[r²SCAN+D4] Ta2Te3(20-1) slab (C2/m, monoclinic): surface energy = 0.14 J m-2